{"formula": "amorphous MoO3 with 4.1 OH per nm² (a model of molybdenum's native oxide), carrying the product of Ru(PhEt)(Et-chd) → Ru(PhEt)* + Et-chd", "case": "reaction Ru(PhEt)* + H2 → Ru(H2)* + PhEt, 1.46 nm² cell, gas at 10 Pa", "xc": "transition-state theory on r2SCAN+rVV10", "remark": "not checked against measurements; a lower path may exist; a structure isn't fully relaxed; from a constrained structure, not a true saddle; includes a rearrangement of the surface; its electronic state is in doubt; one patch of a glass that a learned potential made; the precursor's own reaction is doubtful; with estimated vibrations", "log10(net TOF / s⁻¹) at 150 °C, without competing reactions": -6.4, "log10(net TOF / s⁻¹) at 250 °C, without competing reactions": -3.8, "log10(net TOF / s⁻¹) at 350 °C, without competing reactions": -2.4, "log10(net TOF / s⁻¹) at 450 °C, without competing reactions": -1.5}
{"formula": "bare W(110)", "case": "reaction Zr(NMe2)4 → C8H23N4Zr* + H* (by C-H scission; Zr(NMe2)4 = tetrakis(dimethylamido)zirconium) at a full inhibitor layer of aniline (bound by aniline → C6H6N* + ½ H2; 2.7 per nm²), less one molecule per cell,, 1.48 nm² cell, gas at 10 Pa", "xc": "transition-state theory on rev-vdW-DF2//r2SCAN+rVV10", "remark": "not checked against measurements; assumes that the H is carried off; its electronic state is in doubt; with estimated vibrations", "log10(net TOF / s⁻¹) at 150 °C, without competing reactions": -3.1, "log10(net TOF / s⁻¹) at 250 °C, without competing reactions": -3.9, "log10(net TOF / s⁻¹) at 350 °C, without competing reactions": -4.4}
{"formula": "TiN (100), bare", "case": "reaction [C4H10O3Si]H* + RuO4 → [C4H10O3Si]ORuO2(OH)* at a full inhibitor layer of butyltrihydroxysilane (bound by Si(nBu)(OH)3 → SiC4H11O3* + ½ H2; 5.6 per nm²), 1.78 nm² cell, gas at 10 Pa", "xc": "transition-state theory on rev-vdW-DF2//r2SCAN+rVV10", "remark": "not checked against measurements; with estimated vibrations", "log10(net TOF / s⁻¹) at 150 °C, without competing reactions": -8.8, "log10(net TOF / s⁻¹) at 250 °C, without competing reactions": -7.3, "log10(net TOF / s⁻¹) at 350 °C, without competing reactions": -6.2}
{"formula": "amorphous HfO2 with 6.7×10¹⁴ OH/cm²", "case": "reaction [C2H4S2]H* + Hf(NMe2)4 → [C2H4S2]Hf(NMe2)3* + HNMe2 (Hf(NMe2)4 = tetrakis(dimethylamido)hafnium) at a full inhibitor layer of 1,2-ethanedithiol (bound by ethanedithiol + OH* → C2H5S2* + H2O; 3.3 per nm²), less one molecule per cell,, 1.19 nm² cell, gas at 10 Pa", "xc": "transition-state theory on ωB97M-V//r2SCAN+rVV10", "remark": "not checked against measurements; one patch of a glass that a learned potential made; with estimated vibrations", "log10(net TOF / s⁻¹) at 150 °C, without competing reactions": -1.1, "log10(net TOF / s⁻¹) at 250 °C, without competing reactions": -2.4, "log10(net TOF / s⁻¹) at 350 °C, without competing reactions": -3.2}
{"formula": "clean copper (111) surface", "case": "reaction Ru(EtCp)2 → Ru(EtCp)* + EtCp* (Ru(EtCp)2 = bis(ethylcyclopentadienyl)ruthenium) at a full inhibitor layer of butylsilane (bound by SiH3(nBu) → SiC4H11* + ½ H2; 6.1 per nm²), less one molecule per cell,, 1.48 nm² cell, gas at 10 Pa", "xc": "transition-state theory on optB88-vdW//r2SCAN+rVV10", "remark": "not checked against measurements; a surface atom is drawn up, over an unknown barrier; from a constrained structure, not a true saddle; its electronic state is in doubt; the final products' energy is unknown; with estimated vibrations", "log10(net TOF / s⁻¹) at 150 °C, without competing reactions": -47.1, "log10(net TOF / s⁻¹) at 250 °C, without competing reactions": -38.2, "log10(net TOF / s⁻¹) at 350 °C, without competing reactions": -32.1}
{"formula": "clean ruthenium (0001) surface", "case": "reaction HfCl4 → HfCl3* + Cl* at a full inhibitor layer of (dimethylamino)dimethyl(3,3,3-trifluoropropyl)silane (bound by SiMe2(C2H4CF3)(NMe2) → SiC7H15NF3* + ½ H2; 1.9 per nm²), less one molecule per cell,, 1.57 nm² cell, gas at 10 Pa", "xc": "transition-state theory on rev-vdW-DF2//r2SCAN+rVV10", "remark": "not checked against measurements; an unconfirmed saddle; the inhibitors move aside, over an unknown barrier; the product can fall back, so it assumes a further step that takes 1 s; with estimated vibrations", "log10(net TOF / s⁻¹) at 150 °C, without competing reactions": -0.4, "log10(net TOF / s⁻¹) at 250 °C, without competing reactions": -0.2, "log10(net TOF / s⁻¹) at 350 °C, without competing reactions": -0.1}
{"formula": "amorphous Si3N4 surface with 4.3 NH2 nm⁻² and 4.3 NH nm⁻²", "case": "reaction Ru(acac)2(CO)2 → RuC12H14O6* (in which the surface's Si-N bond parts; Ru(acac)2(CO)2 = bis(acetylacetonato)dicarbonylruthenium), 2.33 nm² cell, gas at 10 Pa", "xc": "transition-state theory on ωB97M-V//r2SCAN+rVV10", "remark": "r2SCAN+rVV10 missed its lab check on sticking probabilities; its edge-sharing tetrahedra may be unusually reactive; one patch of a glass that a learned potential made; the product can fall back, so it assumes a further step that takes 1 s; the slab has a lower form", "log10(net TOF / s⁻¹) at 150 °C, without competing reactions": -8.1, "log10(net TOF / s⁻¹) at 250 °C, without competing reactions": -9.4, "log10(net TOF / s⁻¹) at 350 °C, without competing reactions": -10.5, "log10(net TOF / s⁻¹) at 450 °C, without competing reactions": -11.3}
{"formula": "amorphous SiO2 with 4.1×10¹⁴ OH/cm²", "case": "reaction [C6H5O]* + Ru(EtCp)2 → EtCp* + [C6H5O]Ru(EtCp) (Ru(EtCp)2 = bis(ethylcyclopentadienyl)ruthenium) at a full inhibitor layer of phenol (bound by phenol + OH* → C6H5O* + H2O; 4.1 per nm²), 1.45 nm² cell, gas at 10 Pa", "xc": "transition-state theory on r2SCAN+rVV10", "remark": "not checked against measurements; from a constrained structure, not a true saddle; one patch of a glass that a learned potential made; the final products' energy is unknown; the slab has a lower form; with estimated vibrations", "log10(net TOF / s⁻¹) at 150 °C, without competing reactions": -61.4, "log10(net TOF / s⁻¹) at 250 °C, without competing reactions": -50.3, "log10(net TOF / s⁻¹) at 350 °C, without competing reactions": -42.7}
{"formula": "hydroxylated rutile SnO2 (110) slab with 4.7 terminal OH/nm² and 4.7 bridging OH/nm²", "case": "reaction O-H* + Ru(EtCp)2 → O-Ru(EtCp)* + EtCpH (Ru(EtCp)2 = bis(ethylcyclopentadienyl)ruthenium), 1.29 nm² cell, gas at 10 Pa", "xc": "transition-state theory on rev-vdW-DF2//r2SCAN+rVV10", "remark": "this method missed its lab check on sticking probabilities; an electron probably moves on adsorption; sensitive to the slab's thickness", "log10(net TOF / s⁻¹) at 150 °C, without competing reactions": -14.1, "log10(net TOF / s⁻¹) at 250 °C, without competing reactions": -11.5, "log10(net TOF / s⁻¹) at 350 °C, without competing reactions": -9.6, "log10(net TOF / s⁻¹) at 450 °C, without competing reactions": -8.2}
{"formula": "clean molybdenum (110) surface", "case": "reaction [C4H9S]* + Si(NCO)4 → NCO* + [C4H9S]Si(NCO)3 at a full inhibitor layer of butanethiol (bound by BuSH → C4H9S* + ½ H2; 5.9 per nm²), 1.54 nm² cell, gas at 10 Pa", "xc": "transition-state theory on optB88-vdW//r2SCAN+rVV10", "remark": "not checked against measurements; from a constrained structure, not a true saddle; its electronic state is in doubt; the top may be a constrained point on the way into the layer; with estimated vibrations", "log10(net TOF / s⁻¹) at 150 °C, without competing reactions": -30.7, "log10(net TOF / s⁻¹) at 250 °C, without competing reactions": -26.1, "log10(net TOF / s⁻¹) at 350 °C, without competing reactions": -22.9}